* tetragonal sodium thiophosphate(101) surface in P-421c, No. 114: r²SCAN+rVV10 (remark: may be polar) surface energy 0.69 J/m2
* TlGeS2 in Pnma, No. 62: HSE calculated band gap 2.11 eV
* Br3Cl in P-1, No. 2: rev-vdW-DF2 volume 32.4 Å³/atom
* NaLiZnS2 in P3m1: r²SCAN volume 18.2 Å³/atom
* CdAsP in Pna21: HSEsol calculated band gap 1.78 eV
* Na2AgF4 in P21/c, (010) surface: r²SCAN surface energy 0.34 J/m2
* Tb4ZnSi3 in Pmm2: the RPA on the bulk modulus (on r²SCAN's orbitals) bulk modulus by the RPA 88 GPa
* TcOs3 in P63/mmc: r²SCAN volume 14.0 Å³/atom
* titanium iridium oxide (Ti3IrO) in Cmcm, No. 63: r²SCAN formation energy -1.60 eV/atom
* intermetallic Ti8Rh7Al15 in Imm2, No. 44: r²SCAN magnetic moment 0.00 μB/atom
* tantalum vanadium carbide (TaV5C4) in C2/m, No. 12, (11-2) slab: r²SCAN surface energy 2.06 J/m2
* bismuth oxide (Bi13O20) in I23, No. 197: HSE formation energy -1.06 eV/atom
* cesium silver aluminum fluoride (Cs2AgAlF6) in R-3m, No. 166: r²SCAN volume 17.4 Å³/atom
* beta-CsBiS2 in P21/c, (001) surface: r²SCAN+rVV10 surface energy 0.36 J/m2
* indium vanadium oxide (InV2O5) in Cmcm, No. 63: r²SCAN+U bulk modulus 174 GPa
* Hf2Mn3Ir in R-3m: r²SCAN formation energy -0.49 eV/atom
* NaCu3F7 in C2/c: r²SCAN+U+rVV10 calculated band gap 2.97 eV
* SrAg8Ga4 in I4/mmm: r²SCAN density 8.61 g/cm³, energy above competing phases 49 meV/atom, cohesive energy 2.91 eV/atom, states at Fermi level 0.26 per eV per atom
* tantalum nickel telluride (TaNi2Te2) in Pnma, No. 62: PBEsol+DMFT at 600 K with a fixed double counting, paramagnetic paramagnet's gap by DMFT 0.0 eV, mass enhancement by DMFT 1.20, electronic heat capacity coefficient γ by DMFT, per formula unit 6.7 mJ/(mol K²), largest instantaneous local moment along one axis by DMFT 1.01 μB, paramagnet's largest lasting local moment along one axis by DMFT 0.10 μB
* yttrium manganese chromium oxide (Y2MnCrO6) in P21/c, No. 14: r²SCAN shear modulus 91 GPa, Young's modulus 236 GPa
* wurtzite ZnO in P63mc: r²SCAN formation energy -1.64 eV/atom [experimental value: formation enthalpy = -350 kJ/mol, or -1.81 eV/atom (wurtzite, 300 K)]
* hafnium aluminum silicide (Hf2AlSi2) in Immm, No. 71: r²SCAN density 8.81 g/cm³, energy above competing phases 15 meV/atom, cohesive energy 5.80 eV/atom, states at Fermi level 0.39 per eV per atom
* tungsten manganese boride (WMn2B4) in Immm, No. 71: r²SCAN magnetic moment 0.60 μB/atom
* hafnium nickel hydride (HfNiH3) in Cmcm, No. 63: r²SCAN density 10.45 g/cm³, energy above competing phases -86 meV/atom, cohesive energy 4.04 eV/atom, states at Fermi level 0.22 per eV per atom
* ZnAlSbTe(10-11) surface in R3m, No. 160: r²SCAN+rVV10 (remark: may be polar) surface energy 0.80 J/m2
* intermetallic CeNi2Sn2 in P4/nmm, No. 129: r²SCAN formation energy -0.54 eV/atom
* bismuth-II: r²SCAN+rVV10 magnetic moment 0.00 μB/atom
* bismuth orthoborate in P21/c, No. 14: r²SCAN density 6.77 g/cm³, energy above competing phases -1 meV/atom, cohesive energy 5.35 eV/atom
* Ti3GeC2 in P63/mmc: derived from the RPA on formation and cohesion (on r²SCAN's orbitals) heat of formation per weight by the RPA 2.141 kJ/g
* CaFeAs2O7 in P21/c: r²SCAN+U density 4.00 g/cm³, energy above competing phases 19 meV/atom
* titanium tungsten nitride (Ti3WN4) in Pm-3m, No. 221: r²SCAN volume 9.6 Å³/atom
* intermetallic ThCo2Sn2(112) surface in P4/nmm, No. 129: r²SCAN work function 4.11 eV